DFT results

Task: estimate the SevenNet-0 (machine-learned potential) result for SnGe₃Te₄ in #166.
Answer: volume 28.4 Å³/atom

Q: What does LDA give for Ni₂Pt₂Co₃Ru in #115 (4 GPa)?
A: The density of states within about 0.2 eV of the Fermi level is 1.409 states/eV per atom, the spin polarisation near the Fermi level is -35.06 % and the largest spin moment on one atom is 1.509 μB.